Computed values

| crystal | space group | theory | largest atomic spin magnetic moment [μ_B] |
|---|---|---|---|
| Rb4RuO4 | C2/m | TPSSh | 1.295 |